First-principles data

Formula, Space group, Case, Functional, Formation energy E_f [eV]
cubic PdPS (palladium phosphide sulfide), P213, "neutral phosphorus self-interstitial, 24-atom simulation cell, with respect to the elemental phases", DFT (PBEsol), 2.66